Computed values

| Crystal | Symmetry | Method | Remark | Electron effective mass [electron masses] |
|---|---|---|---|---|
| BiIn₂Pt₄Ti₄Sb | I4̄ | PBEsol | doubtful | 0.67 |
| Na4OBrI | I4mm | LDA | - | 0.28 |
| MnZnS₂ (manganese zinc sulfide) | P4̄m2 | MGGAC | - | 0.31 |
| BiNaFr₂H₂F₄ | I4/mmm | r2SCAN | - | 0.68 |
| In2AlGaSe4 | C2 | r2SCAN | - | 0.30 |
| In4AlAs3Sb2 | Imm2 | HSE06 | - | 0.04 |
| Cu₂MgSiS₂TeSe | P1 | WC | - | 0.18 |
| ordered Cd₀.₁₂₅Mg₀.₈₇₅S₀.₆₂₅Se₀.₃₇₅ | P3m1 | r2SCAN | - | 0.32 |
| LiScRhAs (lithium scandium rhodium arsenide) | F4̄3m | mTASK | - | 0.37 |
| TaNbO2I4 | Cm | r²SCAN+rVV10 | doubtful | 0.95 |
| HgB₂C₈N₈ | P3̄m1 | LDA | - | 1.58 |
| CdZn₆Te₇ (cadmium zinc telluride) | R3m | r2SCAN | - | 0.11 |
| K₂AlH₅ (potassium aluminum hydride) | P4/mmm | HLE16 | - | 0.56 |
| half-Heusler IrNbGe | - | LDA | - | 0.21 |
| BaSnSeTe | Pmm2 | LDA | - | 0.53 |
| ordered VSeBr₀.₇₅Cl₀.₂₅ | Cm | rVV10 | doubtful | 1.97 |
| Ga₂Y₃N₅ (gallium yttrium nitride) | R3m | LDA | - | 0.17 |
| Sr₂SI₂ | P3̄m1 | rVV10 | - | 0.57 |
| CrP2 | P-6m2 | r2SCAN | doubtful: the gap is so narrow that the bands may be inverted | 0.56 |
| Al₂ZnSnN₄ (aluminum zinc tin nitride) | Pm | TASK | - | 0.23 |
| BiBa₄P₃O₁₀ | P1 | PBEsol | doubtful | 1.51 |
| Ag₂BeSiTe₄ | I4̄ | TASK | - | 0.34 |
| In₂CdF₄ (indium cadmium fluoride) | I4/mmm | r²SCAN+rVV10 | - | 0.27 |
| Al₂Ga₃BAs₆ | P3m1 | M11-L | - | 0.09 |